At the DFT (PBEsol) level, In2S3 (Cc) shows a mh* (harmonic average over directions) of 0.605 m0.
According to DFT (PBEsol), Cl3 Cs2 I3 Ti1 (#42) has a mh* (harmonic average over directions) of 0.611 m0.